Relaxed structures from a DFT study of an O vacancy near the interface of amorphous ZrO2 on amorphous Al2O3

They can include metastable forms and reference structures, such as a clean host or a free molecule. Learned potentials proposed many of the starting structures, and made any amorphous part.

A periodic cell (Al52O157Zr40), relaxed in r2SCAN:
249
Lattice="11 0 0 0 11 0 0 0 23.5601" pbc="T T T"
O 0.708 4.525 0.144
Zr 0.008 6.568 0.109
Al 3.222 7.113 0.118
Zr 4.653 2.226 0.419
Zr 1.137 9.469 0.404
O 9.617 3.11 0.534
O 2.347 0.145 0.58
O 3.678 5.399 0.561
Zr 8.159 1.781 0.814
O 10.142 8.304 1.046
Zr 8.114 8.999 1.064
Zr 4.533 9.936 1.063
O 1.674 7.525 1.255
O 7.394 5.274 1.448
O 4.405 7.721 1.411
O 8.668 10.935 1.377
O 0.889 1.954 1.679
O 6.354 9.801 1.803
Zr 5.27 5.724 1.907
O 4.337 1.067 2.002
O 5.009 3.651 1.98
O 10.213 5.885 2.089
Zr 0.034 3.83 2.16
O 0.807 9.791 2.409
O 6.959 1.59 2.548
O 3.366 9.847 2.701
Zr 2.124 0.596 2.777
O 1.615 4.337 3.125
Zr 10.639 8.037 3.07
O 8.531 8.951 3.126
Zr 8.278 5.393 3.291
Zr 2.97 7.927 3.282
O 3.924 6.136 3.42
O 6.632 6.757 3.35
O 9.477 3.647 3.522
Zr 7.419 10.788 3.53
Zr 5.203 2.365 3.597
O 1.245 7.062 3.948
O 9.105 0.793 4.139
O 6.938 3.965 4.137
O 3.342 1.553 4.157
O 0.988 0.777 4.449
O 9.367 6.934 4.376
O 6.017 9.577 4.475
O 4.402 3.898 4.694
Zr 2.655 5.004 4.685
Zr 7.437 7.951 4.869
Zr 8.364 2.55 4.979
O 10.856 8.966 4.972
O 6.526 1.423 5.071
O 3.425 8.431 5.155
Zr 10.399 10.869 5.493
O 8.406 9.779 5.591
O 1.809 3.41 5.696
O 7.472 6.012 5.708
Zr 2.34 1.426 6
Zr 5.8 4.773 5.986
Zr 10.89 7.157 6.086
O 1.58 5.928 6.23
Zr 4.758 9.475 6.192
O 10.002 1.977 6.276
O 10.184 5.181 6.318
O 4.134 0.452 6.399
O 4.117 5.908 6.473
O 7.659 3.487 6.662
O 6.5 8.35 6.67
O 1.281 10.871 6.735
O 4.827 3.277 7.211
Zr 0.73 4.14 7.282
Zr 5.751 1.477 7.546
Zr 8.458 5.26 7.527
O 1.083 8.108 7.465
O 9.335 7.357 7.61
Zr 7.806 9.747 7.568
O 9.914 10.489 7.554
O 7.776 0.855 7.697
Zr 2.842 6.91 7.773
O 1.566 2.313 7.963
O 6.399 5.319 7.965
O 3.743 8.768 7.989
O 5.825 10.39 7.963
Zr 9.562 1.633 8.271
O 9.975 3.745 8.44
Zr 0.739 9.926 8.44
O 1.531 5.435 8.624
Zr 5.046 4.287 9.043
O 4.099 1.132 9.074
O 6.23 2.529 9.246
O 4.12 6.132 9.429
O 8.566 5.607 9.55
O 8.37 9.309 9.476
O 10.976 0.747 9.554
Zr 4.317 10.098 9.564
O 2.19 10.517 9.773
Zr 2.178 1.861 9.899
O 3.184 3.691 9.865
Zr 9.442 7.477 9.857
O 0.047 8.726 9.98
O 8.96 2.199 10.167
O 5.78 8.547 10.188
O 2.253 7.406 10.292
Zr 9.576 4.081 10.645
O 0.807 3.604 10.658
Zr 2.007 5.346 10.652
O 5.809 10.981 10.765
O 10.639 6.062 10.998
Zr 5.482 1.927 11.077
O 5.504 4.087 11.085
Zr 4.445 7.322 11.102
Zr 7.283 9.636 11.198
O 3.632 9.185 11.398
Zr 10.142 0.941 11.508
Zr 1.523 8.993 11.511
O 3.601 1.62 11.595
O 8.475 7.851 11.575
O 8.166 0.384 11.902
O 1.222 1.444 11.879
O 8.142 4.447 12.124
O 3.297 5.952 12.207
O 6.163 6.608 12.214
O 10.867 10.103 12.214
Al 6.433 4.869 12.278
O 10.177 2.853 12.372
Al 0.901 3.221 12.539
Al 10.779 6.299 12.776
O 6.31 2.04 12.939
O 0.959 4.969 12.919
O 1.055 7.556 12.916
Al 2.654 1.119 13.03
Al 7.582 7.348 13.097
O 7.031 9.101 13.187
O 2.032 10.365 13.394
Al 7.974 1.302 13.493
O 9.126 6.258 13.62
O 9.745 0.692 13.774
O 2.11 2.689 13.828
Al 2.651 6.574 13.795
O 4.112 0.527 13.974
O 6.506 4.642 14.041
O 3.66 8.146 13.984
Al 0.232 10.557 13.967
Al 8.308 4.513 14.081
Al 5.504 1.449 14.433
O 8.554 2.786 14.392
Al 3.499 9.886 14.446
O 6.946 0.426 14.716
O 4.181 5.844 14.755
O 6.8 7.298 14.907
Al 6.877 9.657 14.87
Al 10.091 2.007 15.032
O 0.69 0.929 15.173
Al 4.906 7.506 15.161
Al 5.25 4.581 15.283
O 1.671 6.659 15.303
O 10.893 9.4 15.319
O 5.084 2.808 15.497
O 10.929 3.57 15.515
O 5.197 9.441 15.478
Al 1.739 3.104 15.56
O 8.315 9.156 15.818
O 8.446 5.048 15.908
Al 0.497 7.851 15.987
Al 8.24 7.301 16.082
O 2.83 10.262 16.058
O 9.999 6.931 16.248
O 9.307 1.093 16.317
Al 10.276 5.017 16.541
Al 9.54 10.3 16.512
Al 1.488 0.317 16.677
O 4.377 7.391 16.861
O 5.824 4.851 17.012
Al 2.314 6.204 16.992
O 2.044 1.968 17.071
Al 4.331 10.186 17.148
O 5.095 0.718 17.223
Al 5.332 2.381 17.245
Al 7.609 4.472 17.392
O 1.622 7.887 17.412
O 7.112 2.689 17.468
O 0.716 5.461 17.501
O 0.006 10.597 17.599
Al 8.331 1.432 17.7
O 7.398 7.224 17.669
Al 2.48 3.62 17.88
Al 5.662 7.656 18.001
O 8.225 10.673 17.988
O 9.605 4.269 18.06
O 3.199 5.378 18.349
O 5.545 9.38 18.314
O 4.277 3.171 18.503
O 2.793 10.292 18.485
Al 4.935 5.001 18.617
Al 1.99 8.722 18.865
O 7.58 5 19.105
Al 7.03 10.011 19.098
O 9.011 1.986 19.212
O 1.198 3.604 19.155
Al 0.078 5.082 19.186
O 5.433 6.602 19.368
Al 10.704 10.594 19.352
Al 7.96 6.814 19.454
O 9.709 6.669 19.615
Al 8.8 3.756 19.683
O 0.433 9.018 19.688
Al 2.659 0.356 19.888
O 7.667 8.623 19.942
O 0.9 0.7 19.95
O 1.059 6.258 20.154
O 2.938 8.022 20.176
O 6.706 0.351 20.293
O 2.786 2.007 20.383
Al 1.018 2.438 20.438
O 5.348 4.391 20.37
Al 3.994 3.217 20.531
Al 10.908 7.557 20.534
O 9.449 10.839 20.53
Al 8.239 1.273 20.693
O 10.243 4.099 20.702
Al 2.643 6.303 20.925
O 7.798 3.034 21.003
O 3.773 10.562 20.963
Al 5.659 6.004 21.151
O 7.335 6.654 21.234
O 2.97 4.503 21.322
Al 3.989 8.77 21.441
Al 5.368 0.179 21.522
O 5.052 2.193 21.591
Al 7.269 8.4 21.742
O 5.696 9.263 21.757
Al 6.366 3.417 21.855
O 4.282 6.92 21.86
O 0.492 2.449 22.146
O 0.019 8.055 22.242
Al 9.575 10.679 22.275
O 8.511 1.067 22.466
Al 10.312 3.844 22.555
O 6.196 5.011 22.628
O 1.931 6.343 22.617
O 8.484 9.376 22.597
O 9.389 5.491 22.887
Al 2.465 4.536 23.085
O 3.115 8.888 23.079
O 0.109 10.972 23.052
O 5.204 0.326 23.279
Al 7.657 5.837 23.263
O 2.778 2.768 23.431
Al 1.288 1.534 23.516
O 6.603 2.687 23.504
O 7.165 7.523 23.557

A periodic cell (Al52O157Zr40, charge +1, net moment 1 μB), relaxed in r2SCAN:
249
Lattice="11 0 0 0 11 0 0 0 23.5601" pbc="T T T"
O 0.698 4.492 0.128
Al 3.267 7.123 0.091
Zr 0.011 6.544 0.16
Zr 4.611 2.229 0.423
Zr 1.11 9.454 0.386
O 9.603 3.071 0.509
O 3.718 5.395 0.544
O 7.085 7.25 0.464
O 2.308 0.135 0.572
Zr 8.118 1.771 0.823
O 10.096 8.276 1.052
Zr 8.033 8.899 1.076
Zr 4.481 9.964 1.051
O 1.664 7.539 1.263
O 4.374 7.755 1.418
O 8.603 10.919 1.403
O 7.424 4.976 1.579
O 0.851 1.929 1.659
O 6.311 9.805 1.771
Zr 5.339 5.765 1.877
O 4.335 1.051 1.991
O 4.99 3.647 1.995
O 10.214 5.848 2.105
Zr 0 3.789 2.156
O 0.761 9.801 2.392
O 6.957 1.595 2.584
O 3.33 9.851 2.716
Zr 2.085 0.583 2.767
O 1.617 4.304 3.067
Zr 10.647 8.04 3.06
O 8.501 8.932 3.124
Zr 2.982 7.914 3.267
Zr 8.286 5.335 3.388
O 3.944 6.124 3.38
O 6.655 6.702 3.359
Zr 7.423 10.771 3.47
Zr 5.189 2.366 3.591
O 9.49 3.59 3.566
O 1.258 7.046 3.91
O 3.318 1.557 4.13
O 9.083 0.731 4.197
O 6.943 3.913 4.209
O 9.394 6.945 4.393
O 0.985 0.746 4.465
O 6.049 9.562 4.469
Zr 2.658 4.981 4.606
O 4.402 3.891 4.696
Zr 7.458 7.939 4.877
Zr 8.364 2.498 5.024
O 10.912 8.956 4.963
O 6.499 1.423 5.138
O 3.442 8.379 5.177
Zr 10.42 10.829 5.519
O 8.473 9.67 5.642
O 1.811 3.39 5.651
O 7.519 5.974 5.695
Zr 2.352 1.41 5.98
Zr 5.824 4.747 5.975
Zr 10.899 7.144 6.069
O 1.596 5.915 6.161
Zr 4.781 9.458 6.167
O 4.161 0.432 6.349
O 10.054 1.973 6.281
O 10.19 5.168 6.295
O 4.159 5.904 6.44
O 7.707 3.456 6.714
O 6.507 8.319 6.672
O 1.317 10.858 6.77
O 4.871 3.262 7.196
Zr 0.74 4.124 7.218
O 1.109 8.092 7.447
Zr 5.788 1.438 7.455
Zr 8.49 5.249 7.536
O 7.811 0.817 7.637
O 9.374 7.33 7.645
Zr 7.83 9.702 7.58
O 9.948 10.463 7.583
Zr 2.889 6.911 7.66
O 1.591 2.324 7.941
O 6.427 5.319 7.961
O 3.764 8.755 7.981
O 5.844 10.374 7.957
Zr 9.581 1.621 8.255
O 10.018 3.747 8.443
Zr 0.77 9.877 8.448
O 1.546 5.465 8.543
O 4.04 1.051 8.993
Zr 5.114 4.244 9.027
O 6.21 2.448 9.232
O 4.1 6.081 9.432
O 0.029 0.753 9.541
O 8.411 9.308 9.502
O 8.588 5.595 9.57
Zr 4.332 10.063 9.556
Zr 2.251 1.79 9.823
O 3.235 3.647 9.78
O 2.208 10.449 9.829
Zr 9.475 7.457 9.903
O 0.079 8.711 10.031
O 8.947 2.176 10.126
O 5.796 8.51 10.179
O 2.309 7.42 10.334
Zr 2.149 5.333 10.479
Zr 9.597 4.071 10.622
O 0.845 3.718 10.675
O 5.827 10.968 10.75
Zr 5.573 1.917 11.109
O 5.59 4.073 11.073
O 10.65 6.074 11.093
Zr 4.481 7.298 11.105
Zr 7.302 9.635 11.195
Zr 10.174 0.871 11.462
O 3.69 9.157 11.468
O 3.67 1.649 11.56
O 8.463 7.852 11.595
Zr 1.568 8.967 11.559
O 1.263 1.453 11.835
O 8.22 0.364 11.958
O 8.233 4.48 12.152
O 3.253 5.872 12.21
O 6.17 6.584 12.227
O 10.15 2.755 12.275
Al 6.51 4.852 12.286
O 10.905 10.086 12.279
Al 0.857 3.187 12.399
Al 10.766 6.322 12.861
Al 2.694 1.235 13.002
O 6.414 2.091 12.961
O 1.15 7.469 13.027
Al 7.569 7.359 13.12
O 0.625 4.803 13.242
O 6.999 9.111 13.174
O 2.09 10.435 13.377
Al 8.092 1.368 13.522
O 2.152 2.918 13.666
O 9.111 6.337 13.695
Al 2.769 6.59 13.788
O 9.827 0.756 13.87
O 4.155 0.647 13.969
O 6.61 4.626 14.046
O 3.639 8.15 14.037
Al 0.278 10.619 14.011
Al 8.395 4.567 14.119
Al 3.583 9.933 14.349
Al 5.581 1.525 14.456
O 8.664 2.841 14.468
O 7.031 0.49 14.742
O 4.359 5.872 14.706
Al 1.449 4.177 14.802
Al 6.883 9.72 14.828
O 6.791 7.29 14.902
O 0.877 1.121 15.112
Al 10.224 2.096 15.111
O 1.914 5.875 15.245
Al 4.949 7.535 15.166
Al 5.401 4.635 15.311
O 5.219 9.479 15.394
O 10.82 9.626 15.4
O 5.144 2.866 15.551
O 10.879 3.77 15.565
O 8.234 9.165 15.82
O 2.933 10.333 15.95
O 8.427 5.187 15.96
Al 8.199 7.292 16.08
Al 2.007 0.728 16.338
O 9.971 7.062 16.393
O 9.62 1.201 16.515
Al 9.298 10.405 16.549
Al 10.209 5.161 16.628
Al 0.042 8.434 16.686
O 4.348 7.489 16.845
Al 2.201 6.238 16.997
O 5.857 4.929 17.054
Al 4.374 10.123 17.105
O 5.102 0.702 17.187
Al 5.41 2.357 17.286
O 1.608 7.907 17.357
O 7.164 2.798 17.51
Al 7.623 4.604 17.489
O 0.677 5.492 17.555
O 2.387 1.621 17.73
Al 8.457 1.636 17.742
O 7.376 7.178 17.685
O 10.353 9.703 17.812
O 7.981 10.95 17.802
Al 2.464 3.43 17.937
O 3.186 5.198 18.048
Al 5.64 7.623 18.01
O 9.532 4.315 18.087
O 5.572 9.357 18.25
O 2.932 10.109 18.372
O 4.35 3.147 18.543
Al 4.9 4.967 18.618
Al 2.123 8.658 18.882
Al 6.96 10.165 18.962
O 1.125 3.559 19.134
Al 0.097 5.072 19.248
O 7.588 5.085 19.229
O 9.081 2.035 19.31
O 5.299 6.574 19.352
Al 10.676 10.374 19.428
Al 2.679 0.489 19.465
Al 8.024 6.906 19.452
O 9.768 6.76 19.637
O 0.85 0.642 19.673
O 7.739 8.794 19.743
Al 8.78 3.809 19.77
O 0.663 8.98 19.843
O 1.136 6.235 20.163
O 3.048 7.924 20.153
O 6.684 0.407 20.261
O 2.722 2.007 20.384
Al 0.954 2.312 20.371
O 5.322 4.409 20.417
Al 3.953 3.209 20.567
Al 0.005 7.532 20.601
O 9.444 10.792 20.58
Al 8.237 1.268 20.724
O 10.225 4.21 20.732
O 3.727 10.626 20.756
Al 2.695 6.305 21.007
O 7.808 3.027 21.058
Al 5.694 6.052 21.165
O 7.264 6.897 21.168
O 2.963 4.512 21.336
Al 5.264 0.264 21.442
Al 7.247 8.629 21.443
Al 3.957 8.857 21.388
O 5.031 2.201 21.576
O 5.662 9.34 21.661
Al 6.348 3.433 21.85
O 4.308 6.936 21.925
O 0.422 2.388 22.08
O 0.028 8.046 22.295
Al 9.497 10.616 22.338
O 8.422 0.992 22.49
Al 10.312 3.834 22.551
O 6.332 5.044 22.59
O 8.391 9.271 22.606
O 1.932 6.341 22.652
O 9.383 5.481 22.934
O 3.103 8.911 23.038
Al 2.463 4.533 23.108
O 0.044 10.945 23.068
O 5.086 0.326 23.218
O 2.734 2.756 23.414
Al 1.243 1.513 23.487
O 6.553 2.676 23.5
Al 7.711 5.691 23.501

A periodic cell (Al52O157Zr40, charge +2), relaxed in r2SCAN:
249
Lattice="11 0 0 0 11 0 0 0 23.5601" pbc="T T T"
O 0.712 4.453 0.134
Al 3.25 7.065 0.15
Zr 0.03 6.508 0.18
Zr 4.612 2.189 0.438
Zr 1.119 9.419 0.399
O 9.608 3.04 0.509
O 3.722 5.334 0.542
O 7.141 7.256 0.451
O 2.321 0.099 0.579
Zr 8.109 1.753 0.828
O 10.123 8.254 1.054
Zr 8.069 8.902 1.071
Zr 4.505 9.921 1.098
O 1.68 7.487 1.275
O 8.634 10.91 1.369
O 4.391 7.692 1.456
O 7.426 4.955 1.602
O 0.859 1.898 1.663
O 6.337 9.772 1.8
Zr 5.332 5.712 1.906
O 4.328 1.007 2.009
O 4.986 3.598 2.01
O 10.223 5.822 2.115
Zr 0.009 3.758 2.169
O 0.77 9.769 2.395
O 6.954 1.55 2.589
O 3.337 9.807 2.747
Zr 2.09 0.548 2.773
O 1.616 4.274 3.086
Zr 10.639 8.018 3.071
O 8.517 8.912 3.124
Zr 2.986 7.871 3.303
Zr 8.29 5.306 3.407
O 3.938 6.071 3.401
O 6.646 6.668 3.373
Zr 7.429 10.735 3.508
Zr 5.189 2.316 3.602
O 9.496 3.567 3.578
O 1.246 7.035 3.925
O 3.309 1.53 4.134
O 9.096 0.722 4.189
O 6.944 3.88 4.216
O 9.382 6.921 4.401
O 0.99 0.71 4.476
O 6.03 9.516 4.47
Zr 2.664 4.931 4.631
O 4.406 3.838 4.71
Zr 7.446 7.905 4.878
Zr 8.367 2.475 5.031
O 10.889 8.936 4.977
O 6.511 1.377 5.142
O 3.43 8.31 5.221
Zr 10.414 10.813 5.519
O 8.435 9.684 5.619
O 1.804 3.348 5.667
O 7.504 5.944 5.708
Zr 2.357 1.373 5.987
Zr 5.819 4.704 5.983
Zr 10.886 7.121 6.072
O 1.573 5.88 6.158
Zr 4.781 9.42 6.174
O 4.17 0.392 6.32
O 10.05 1.958 6.296
O 10.164 5.152 6.302
O 4.141 5.849 6.434
O 7.685 3.426 6.722
O 6.511 8.283 6.677
O 1.319 10.834 6.79
O 4.843 3.217 7.206
Zr 0.71 4.094 7.21
Zr 5.782 1.399 7.445
Zr 8.468 5.23 7.546
O 1.092 8.059 7.457
Zr 2.877 6.881 7.642
O 9.346 7.329 7.65
Zr 7.827 9.672 7.576
O 9.937 10.432 7.57
O 7.804 0.789 7.655
O 5.837 10.341 7.945
O 1.556 2.302 7.958
O 6.405 5.271 7.981
O 3.766 8.715 7.992
Zr 9.563 1.602 8.268
O 9.985 3.735 8.442
O 1.559 5.412 8.532
Zr 0.744 9.847 8.452
O 3.99 1 8.93
Zr 5.091 4.186 9.03
O 6.181 2.399 9.236
O 4.081 6.028 9.413
O 8.412 9.321 9.513
O 10.985 0.713 9.552
O 8.571 5.591 9.58
Zr 4.32 10.034 9.551
Zr 2.259 1.746 9.787
O 2.191 10.406 9.849
O 3.22 3.59 9.871
Zr 9.454 7.46 9.911
O 8.938 2.18 10.147
O 0.063 8.698 10.051
O 5.81 8.493 10.16
O 2.292 7.399 10.299
Zr 2.127 5.333 10.473
Zr 9.589 4.082 10.619
O 0.768 3.775 10.671
O 5.83 10.955 10.69
Zr 4.498 7.254 11.05
Zr 5.62 1.889 11.145
O 5.625 4.046 11.08
O 10.612 6.1 11.107
Zr 7.286 9.635 11.19
Zr 10.138 0.882 11.474
Zr 1.578 8.955 11.542
O 3.702 9.088 11.468
O 3.745 1.48 11.585
O 8.446 7.869 11.609
O 1.268 1.498 11.765
O 8.155 0.403 11.966
O 8.258 4.486 12.173
O 3.258 5.899 12.202
O 6.166 6.59 12.224
O 10.155 2.732 12.328
Al 6.531 4.864 12.281
O 10.935 10.127 12.284
Al 0.842 3.229 12.378
Al 2.633 1.258 12.929
Al 10.739 6.337 12.869
O 6.327 2.065 13.043
O 1.131 7.467 13.034
Al 7.548 7.382 13.124
O 6.952 9.127 13.181
O 0.611 4.829 13.263
O 2.149 10.43 13.34
Al 8.021 1.328 13.578
O 2.199 2.993 13.563
O 9.088 6.382 13.726
Al 2.714 6.577 13.762
O 9.721 0.678 13.931
O 6.65 4.68 14.043
Al 0.265 10.638 14.015
Al 8.422 4.562 14.117
O 3.474 8.153 14.191
O 3.842 0.972 14.328
O 8.626 2.822 14.479
Al 3.429 9.915 14.51
Al 5.512 1.582 14.563
O 4.395 5.909 14.694
O 6.922 0.472 14.795
Al 1.481 4.108 14.817
O 0.911 1.185 14.869
O 6.749 7.362 14.942
Al 6.829 9.69 14.855
Al 10.217 2.088 15.059
Al 4.904 7.566 15.151
Al 5.465 4.713 15.315
O 2.008 5.797 15.266
O 5.106 9.525 15.389
O 10.83 9.624 15.393
O 10.851 3.786 15.525
O 5.205 2.98 15.587
Al 2.488 1.296 15.697
O 8.243 9.171 15.801
O 8.464 5.219 15.96
Al 8.239 7.296 16.066
O 2.811 10.55 16.07
O 2.322 2.976 16.344
O 10.04 7.049 16.434
O 9.693 1.209 16.52
Al 9.336 10.415 16.498
Al 10.281 5.177 16.607
Al 0.077 8.463 16.691
Al 2.543 6.444 16.898
O 4.261 7.44 16.854
O 4.904 0.88 17.094
O 5.897 4.983 17.068
Al 4.264 10.28 17.179
Al 5.441 2.482 17.316
O 1.645 7.936 17.371
O 7.228 2.831 17.482
Al 7.658 4.637 17.471
O 0.877 5.359 17.49
Al 8.498 1.645 17.717
O 7.383 7.203 17.666
Al 2.053 3.963 17.796
O 10.318 9.678 17.81
O 7.966 10.977 17.761
O 3.276 5.261 18.03
Al 5.635 7.645 17.996
O 9.608 4.409 18.114
O 5.56 9.409 18.156
O 2.972 10.161 18.525
O 4.495 3.173 18.635
Al 4.978 4.965 18.669
Al 2.142 8.658 18.916
Al 6.978 10.158 18.932
O 1.045 3.534 19.146
O 7.595 5.085 19.209
O 9.092 2.05 19.298
Al 0.003 5.109 19.297
O 5.338 6.606 19.357
Al 8.028 6.91 19.435
Al 10.661 10.368 19.398
O 9.792 6.765 19.627
O 0.869 0.621 19.66
O 7.733 8.787 19.719
Al 2.645 0.275 19.842
Al 8.754 3.801 19.786
O 0.676 8.996 19.851
O 1.142 6.228 20.138
O 6.673 0.373 20.249
O 3.06 7.908 20.185
O 2.758 1.949 20.274
Al 0.991 2.29 20.364
Al 4 3.168 20.475
O 5.34 4.446 20.491
Al 0.029 7.537 20.618
O 9.446 10.8 20.56
Al 8.223 1.265 20.706
O 10.178 4.231 20.762
O 7.756 3.006 21.026
Al 2.703 6.258 21.007
O 3.708 10.54 21.011
Al 5.739 6.058 21.214
O 7.312 6.888 21.157
O 2.947 4.448 21.283
Al 7.296 8.616 21.442
Al 5.316 0.221 21.512
Al 4.002 8.751 21.488
O 5.025 2.165 21.572
O 5.703 9.298 21.677
Al 6.326 3.435 21.87
O 4.325 6.902 21.945
O 0.446 2.374 22.058
O 0.075 8.023 22.308
Al 9.514 10.637 22.331
O 8.423 0.999 22.471
Al 10.32 3.815 22.566
O 6.373 5.046 22.625
O 1.948 6.289 22.646
O 8.442 9.268 22.588
O 9.404 5.463 22.961
O 0.08 10.93 23.04
Al 2.474 4.478 23.083
O 3.126 8.847 23.105
O 5.167 0.292 23.277
O 2.739 2.703 23.397
Al 1.248 1.48 23.494
O 6.541 2.668 23.507
Al 7.742 5.679 23.542

A periodic cell (Al52O157Zr40, charge +2), relaxed in r2SCAN:
249
Lattice="11 0 0 0 11 0 0 0 23.5601" pbc="T T T"
O 0.717 4.479 0.128
Al 3.245 7.091 0.123
Zr 0.028 6.537 0.161
Zr 4.619 2.196 0.405
Zr 1.115 9.445 0.364
O 9.603 3.059 0.493
O 3.724 5.365 0.522
O 7.1 7.262 0.464
O 2.316 0.12 0.555
Zr 8.103 1.756 0.764
O 10.101 8.278 1.021
Zr 8.038 8.922 1.04
Zr 4.488 9.946 1.085
O 1.669 7.513 1.264
O 8.617 10.924 1.344
O 4.366 7.718 1.456
O 0.86 1.936 1.63
O 7.409 4.978 1.584
O 6.319 9.797 1.781
Zr 5.325 5.749 1.889
O 4.311 1.022 1.985
O 4.97 3.628 2
O 10.221 5.848 2.101
Zr -0.001 3.786 2.16
O 0.744 9.812 2.363
O 6.923 1.579 2.498
Zr 2.075 0.581 2.741
O 3.315 9.825 2.753
Zr 10.607 8.086 3.039
O 1.602 4.293 3.105
O 8.507 8.945 3.099
Zr 2.979 7.898 3.318
Zr 8.279 5.345 3.376
O 3.927 6.091 3.405
O 6.642 6.714 3.357
Zr 7.432 10.799 3.481
Zr 5.197 2.338 3.568
O 9.489 3.621 3.576
O 1.214 7.111 3.95
O 9.12 0.81 4.091
O 3.302 1.56 4.106
O 6.924 3.923 4.204
O 0.973 0.797 4.438
O 9.365 6.96 4.383
O 6 9.548 4.431
Zr 2.676 4.93 4.63
O 4.396 3.818 4.757
Zr 7.433 7.956 4.846
O 10.836 9.013 4.946
O 6.565 1.374 5.029
Zr 8.349 2.516 5.007
O 3.433 8.315 5.269
Zr 10.389 10.912 5.468
O 8.382 9.835 5.562
O 1.778 3.401 5.714
O 7.469 5.997 5.708
Zr 2.367 1.44 5.953
Zr 5.813 4.694 6.02
Zr 10.918 7.189 6.011
Zr 4.797 9.511 6.14
O 1.604 5.918 6.16
O 4.171 0.482 6.333
O 9.966 1.957 6.306
O 10.202 5.225 6.314
O 4.16 5.878 6.426
O 6.519 8.358 6.648
O 7.64 3.499 6.705
O 1.314 10.915 6.734
O 4.821 3.303 7.323
Zr 0.748 4.193 7.28
O 1.121 8.14 7.389
Zr 8.454 5.304 7.476
Zr 2.916 6.96 7.537
Zr 7.824 9.77 7.534
O 9.92 10.51 7.539
Zr 5.729 1.48 7.636
O 9.343 7.439 7.566
O 7.774 0.88 7.804
O 5.827 10.375 7.912
O 1.521 2.387 8.028
O 6.376 5.336 8.023
O 3.767 8.756 7.999
Zr 9.577 1.659 8.325
O 9.967 3.8 8.401
Zr 0.725 9.951 8.384
O 1.584 5.578 8.618
O 4.014 1.066 8.965
Zr 5.111 4.299 9.165
O 6.172 2.518 9.344
O 8.56 5.704 9.488
O 8.397 9.371 9.469
Zr 4.351 10.072 9.543
O 10.955 0.741 9.599
O 3.983 6.203 9.643
Zr 9.462 7.57 9.785
O 2.173 10.495 9.779
Zr 2.238 1.81 9.865
O 0.185 8.677 9.94
O 3.222 3.655 9.97
O 9.069 2.322 10.261
O 5.799 8.493 10.297
Zr 9.623 4.282 10.535
O 5.9 0.014 10.59
Zr 2.076 5.338 10.579
O 0.725 3.775 10.713
O 10.566 6.215 10.956
O 5.649 4.038 11.22
Zr 7.32 9.688 11.187
Zr 5.574 1.879 11.281
O 2.244 7.292 11.295
Zr 4.49 7.353 11.327
O 3.687 9.259 11.341
Zr 1.546 9.222 11.479
Zr 10.133 1.103 11.61
O 3.707 1.407 11.627
O 8.537 7.914 11.579
O 1.295 1.636 11.816
O 8.111 0.49 11.942
O 8.39 4.508 12.092
O 10.902 10.283 12.164
Al 6.677 4.859 12.322
O 6.222 6.57 12.277
O 3.407 5.629 12.481
Al 0.939 3.471 12.558
Al 10.555 6.566 12.72
O 10.347 2.815 12.797
O 0.904 5.301 12.821
Al 2.588 1.336 13.04
Al 7.609 7.393 13.086
O 0.678 7.88 13.141
O 6.982 9.107 13.143
O 6.136 1.838 13.194
Al 2.128 6.842 13.3
O 2.124 10.341 13.278
O 2.49 3.217 13.49
Al 7.869 1.169 13.643
O 9.055 6.419 13.713
O 3.58 8.008 13.816
O 9.675 0.6 13.884
Al 0.246 10.607 13.939
O 6.882 4.65 14.035
Al 3.2 4.751 14.02
Al 8.667 4.437 14.236
O 3.753 0.904 14.395
Al 3.422 9.79 14.402
O 8.4 2.652 14.463
O 1.02 1.222 14.572
Al 5.447 1.324 14.846
Al 10.157 2.187 14.759
O 4.605 5.492 14.808
O 6.917 0.254 14.867
O 6.683 7.405 14.943
Al 6.792 9.473 14.879
O 2.232 6.012 14.958
Al 4.82 7.321 15.017
O 10.35 4.043 15.092
O 5.013 9.424 15.297
Al 5.886 4.534 15.43
O 10.85 9.672 15.368
Al 2.366 1.076 15.748
O 5.336 2.9 15.656
O 8.279 9.103 15.805
O 8.358 5.312 16.01
O 2.755 10.325 15.994
Al 8.254 7.252 16.074
O 9.801 1.27 16.382
O 10.073 7.047 16.395
Al 9.373 10.444 16.399
Al 10.312 5.194 16.464
Al 0.098 8.466 16.642
O 4.252 7.321 16.729
O 5.058 0.755 16.841
O 2.336 2.39 16.826
Al 2.493 6.317 16.751
Al 4.29 10.17 17.042
O 0.977 5.216 17.137
O 5.996 4.968 17.156
O 1.647 7.853 17.329
Al 5.545 2.359 17.361
O 7.328 2.842 17.522
Al 8.653 1.69 17.641
Al 7.746 4.685 17.573
O 8.047 0.03 17.704
Al 1.987 3.818 17.711
O 7.408 7.178 17.689
O 10.342 9.695 17.749
O 3.278 5.094 17.888
Al 5.628 7.544 17.895
O 5.606 9.333 18.026
O 9.662 4.484 18.068
O 3.027 10.154 18.448
Al 4.942 4.886 18.623
O 4.641 3.052 18.674
Al 2.174 8.642 18.834
Al 7.01 10.147 18.808
O 0.995 3.619 19.153
O 9.187 2.056 19.279
O 7.674 5.107 19.301
Al 10.945 5.129 19.348
O 5.272 6.557 19.291
Al 10.675 10.374 19.336
Al 8.06 6.946 19.44
O 0.872 0.635 19.597
O 9.819 6.795 19.646
Al 2.649 0.296 19.744
O 7.774 8.827 19.672
Al 8.754 3.767 19.814
O 0.716 9.017 19.786
O 1.16 6.243 20.073
O 3.061 7.92 20.149
O 6.665 0.354 20.154
O 2.739 1.971 20.221
Al 0.976 2.305 20.308
Al 3.999 3.154 20.454
O 5.321 4.445 20.477
O 9.469 10.785 20.522
Al 8.227 1.226 20.631
Al 0.082 7.582 20.588
O 10.139 4.262 20.791
O 7.711 2.94 20.959
Al 2.717 6.265 20.969
O 3.689 10.564 20.951
O 7.274 6.955 21.117
Al 5.732 6.072 21.152
O 2.948 4.457 21.264
Al 7.284 8.679 21.376
Al 3.989 8.775 21.445
Al 5.304 0.229 21.459
O 5.014 2.156 21.557
O 5.688 9.332 21.63
Al 6.316 3.444 21.818
O 4.325 6.92 21.913
O 0.453 2.4 22.024
O 0.104 8.069 22.283
Al 9.521 10.633 22.29
O 8.414 0.988 22.415
Al 10.332 3.833 22.569
O 6.409 5.062 22.557
O 1.944 6.309 22.612
O 8.425 9.279 22.561
O 9.404 5.498 22.966
O 0.072 10.957 23.019
Al 2.479 4.498 23.056
O 3.125 8.869 23.078
O 5.152 0.295 23.243
O 2.747 2.725 23.377
Al 1.251 1.508 23.459
O 6.535 2.698 23.468
Al 7.73 5.702 23.521
